Calculated properties

| Crystal | Space group | System | Functional | Remark | Result |
|---|---|---|---|---|---|
| La2Si3 | Cmcm, #63 | - | DFT (r2SCAN) | the magnetic order is undecided | magnetic moment 0.04 Bohr magnetons per atom |
| Na6WN4 | P6_3mc, #186 | - | DFT (r2SCAN) | - | mass per unit volume 3.89 g cm⁻³; energy relative to competing phases -42 meV per atom; cohesive energy of the solid 3.50 eV/atom |
| TaMnAl5Si | P4/mmm, #123 | - | DFT (r2SCAN) | - | largest atomic magnetic moment 2.51 Bohr magnetons; saturation magnetisation μ_0M_s 0.21 T; magnitude of the spin polarisation P at the Fermi energy 38 %; energy change from FM to the most stable non-FM ordering 34 meV per magnetic atom |
| Sr7Mg5Si8O28 | P1, #1 | - | hybrid DFT (HSE06) | - | computed smallest direct gap 6.07 eV |
| CaYNiGa2Si | I-4m2, #119 | - | DFT (r2SCAN) | - | computed energy gap 0.00 eV |
| Co6Pt18BP3 | Pmmm, #47 | - | DFT (r2SCAN) | - | K0 231 GPa |
| SiOS3 | P1, #1 | - | r²SCAN+rVV10 | - | mass per unit volume 1.95 g cm⁻³; energy relative to competing phases 68 meV per atom; cohesive energy of the solid 4.45 eV/atom |
| CsLiB2C14 | Pmmm, #47 | - | DFT (r2SCAN) | - | frequency of the softest optical mode at the Brillouin-zone center 23 cm^-1; highest Γ-point phonon frequency without LO–TO splitting 1517 cm^-1 |
| H3P7O9 | P1, #1 | - | r²SCAN+rVV10 | - | EST(h⁺) 0.55 eV; depth of the in-gap state of the self-trapped hole 1.35 eV |
| AuHg2 | P63/mmc | (11-22) surface | r²SCAN+rVV10 | perhaps lowered by a distortion | surface energy 0.48 J/m2 |
| ZnTi3N2(20-21) surface | P6_3/mmc, #194 | - | DFT (r2SCAN) | - | surface energy 1.85 J/m2 |
| Mg4ZnO5 | C2/m, #12 | point defect F(i) | r²SCAN, against HSE06's band edges | - | donor energy level below the bottom of the conduction band 2.72 eV; acceptor ionisation energy (EA − EV) 2.68 eV; depth of the defect's deepest level from the nearer band edge 2.68 eV |
| Ca2GaAlO5 | Ima2 | - | DFT (r2SCAN) | - | hydrogenic donor ionization energy ED 60.84 meV; effective Bohr radius of a hydrogenic donor 9.8 angstrom; static dielectric constant for point-charge screening 12.1 |
| Mo9Zn7Al20 | C2/m, #12 | - | OFR2 | - | mean atomic volume 14.5 Å3/atom |
| Ti3Si2N6(0001) surface | R-3m, #166 | - | DFT (r2SCAN) | - | surface energy 0.06 J/m2 |
| orthorhombic Y2TiO5 | - | - | an optimally tuned hybrid with spin-orbit coupling | - | computed energy gap 6.12 eV |